Computed values

According to r2SCAN+rVV10 with HSE06 band edges, Fm-3m palladium(100)/Fm-3m barium oxide (100), fit 2 (remark: this method failed a lab check: a barrier's change between two metals on one substrate) has an n-SBH of 1.47 eV and a p-SBH of 1.76 eV.
According to r2SCAN+rVV10 with HSE06 band edges, P63/mmc niobium diselenide (0001)/Pnnm iron diarsenide (001) (remark: this method failed a lab check: a barrier's change between two metals on one substrate) has an n-SBH of 0.619 eV and a p-SBH of 0.705 eV.
According to r2SCAN with HSE06 band edges, palladium silicide deposited on In2AsP(001) (remark: this method failed a lab check: a barrier's change between two contacts on one III–V crystal; this method failed a lab check: a barrier's change between two nitrides or other such compounds on Si or Ge) has an n-SBH of -0.0318 eV and a p-SBH of 0.783 eV.
According to r2SCAN+rVV10 with HSE06 band edges, Pm-3m MgAg(110)/F-43m VFeSb(110) (remark: this method failed a lab check: a barrier's change between two metals on one substrate) has an n-SBH of 0.661 eV and a p-SBH of 0.784 eV.
At the r2SCAN+rVV10 with HSE06 band edges level, the vanadium nitride (100)–monolayer germanium monosulfide interface (remark: this method failed a lab check: a barrier's change between two contacts, against spectra) shows an n-SBH of 0.412 eV and a p-SBH of 1.99 eV.
At the r2SCAN+rVV10 with HSE06 band edges level, Pnma hafnium monosilicide (001)/P-3m1 BaMg2P2(0001) (remark: this method failed a lab check: a barrier's change between two metals on one substrate) shows an n-SBH of 0.322 eV and a p-SBH of 1.43 eV.
According to r2SCAN+rVV10 with HSE06 band edges, Pbcn dimolybdenum carbide (010)/R-3c scandium borate (10-11) (remark: this method failed a lab check: a barrier's change between two metals on one substrate) has an n-SBH of 1.93 eV and a p-SBH of 4.38 eV.
At the r2SCAN with HSE06 band edges level, RuO2 on AlGaSb2(001) (remark: this method failed a lab check: a barrier's change between two contacts on one III–V crystal; this method failed a lab check: a barrier's change between two nitrides or other such compounds on Si or Ge) shows an n-SBH of 0.972 eV and a p-SBH of -0.124 eV.
According to r2SCAN+rVV10 with HSE06 band edges, a film of CuPd(110) on strontium fluoride (110) has an n-SBH of 4.42 eV.
At the r2SCAN with HSE06 band edges level, zirconium digermanide deposited on InAlP2(110) (remark: this method failed a lab check: a barrier's change between two contacts on one III–V crystal; this method failed a lab check: a barrier's change between two nitrides or other such compounds on Si or Ge) shows an n-SBH of 0.838 eV and a p-SBH of 1.39 eV.
According to r2SCAN+rVV10 with HSE06 band edges, Pm-3m HoRh(111) on P-3m1 Ge2As2Te5(0001) (remark: this method failed a lab check: a barrier's change between two metals on one substrate; 4f levels left out) has an n-SBH of 0.337 eV and a p-SBH of 0.115 eV.
According to r2SCAN+rVV10 with HSE06 band edges, Fm-3m lanthanum monoselenide (100)/R3m barium titanate (11-20) (remark: this method failed a lab check: a barrier's change between two metals on one substrate) has an n-SBH of 0.207 eV and a p-SBH of 3.46 eV.
At the r2SCAN+rVV10 with HSE06 band edges level, Cmcm vanadium monoboride (010)/F-43m aluminum antimonide (110) (remark: this method failed a lab check: a barrier's change between two metals on one substrate) shows an n-SBH of 1.08 eV and a p-SBH of 0.476 eV.
At the r2SCAN+rVV10 with HSE06 band edges level, a film of platinum(001) on zirconium silicate (100) shows an n-SBH of 2.87 eV.
At the r2SCAN+rVV10 with HSE06 band edges level, I4/m Ti5Te4(110) on I4/mmm Ba2ZrO4(110) (remark: this method failed a lab check: a barrier's change between two metals on one substrate) shows an n-SBH of 0.234 eV and a p-SBH of 4.38 eV.
According to r2SCAN+rVV10 with HSE06 band edges, P213 rhodium silicide (100)/I41/a hafnium germanate (001) (remark: this method failed a lab check: a barrier's change between two metals on one substrate) has an n-SBH of 1.24 eV and a p-SBH of 5.00 eV.